Q: What does r2SCAN meta-GGA give for trigonal MgHg2S3 (P-3m1) (remark: doubtful)?
A: The ΔEf is -0.54 eV atom⁻¹.

Task: estimate the DFT (PBEsol) result for Ga3Te2Se2 (C2/m) (remark: without LO-TO splitting).
Answer: highest Γ-point phonon frequency 196 cm^-1